| Formula | System | Method | Remark | Log10 of the backward rate constant in s⁻¹ (300 °C, per site at unit coverages) |
|---|---|---|---|---|
| Si2H6* + F* → SiH3SiH2* + HF* over Mo(110) at an F precoverage of 10.7 per nm² | lateral cell area: 1.12 nm² | harmonic transition-state theory on rev-vdW-DF2 | this method missed its lab check on clean surfaces' barriers; an adsorbed state may be short-lived; the layer rearranges into a higher form than its reference, and a lower one may exist; the layer has a lower arrangement that the search missed | -2.3 |
| reaction Ru(Me-amd)(CO)2* → Ru(Me-amd)(CO)* + CO* on Ru(10-11) | Me-amd: N,N'-dimethylacetamidinate | harmonic transition-state theory on RPBE//rev-vdW-DF2 | close to its periodic image, so may depend on the cell's size | 12.5 |